Calculated properties

| compound | symmetry | system | method | result |
|---|---|---|---|---|
| LiAl2In3S4Se4 | P-4, no. 81 | - | PBEsol | hole conductivity effective mass (directional harmonic mean) 1.399 m_e; ΔH_mix relative to LiIn5S4Se4 (P-42m) and LiAl5S4Se4 (P-42m) -10.38 meV/atom |
| Ca8PN4 | F-43m, no. 216 | - | r2SCAN | theoretical band gap Eg 0.00 eV |
| V2Ir3Al | P4/mmm, no. 123 | Ge substituting for Al (Ge_Al), substitution level 1/4 | rev-vdW-DF2 | D(E) averaged from about 0.4 eV below to about 0.4 eV above EF 0.767 states/eV per atom |
| SnBiSe3 | P2_1/m, no. 11 | (010)-oriented surface, 8.1 Å thick | HSE06 | theoretical minimum direct band gap 1.654 eV |
| La3Pt9ZnB2 | P-3m1 | - | PBEsol | D(E) averaged from about 0.4 eV below to about 0.4 eV above EF 0.237 states/eV per atom |
| Ta5Mo4 | I4/mmm, no. 139 | (100)-oriented surface, 19.3 Å thick | HSE06 | D(E) averaged from about 0.2 eV below to about 0.2 eV above EF 0.605 states/eV per atom |
| P2S3 | Pmn21 | sheet, 2 layers | r2SCAN+D3(BJ) | EA 3.66 eV |
| MnAl | P4/mmm, no. 123 | (101)-oriented surface, 12.8 Å thick | PBEsol | mean nearest-neighbour (NN) spacing 2.565 Å; slab thickness between the outermost nuclei 10.89 Å; closest atom–atom distance 2.551 Å |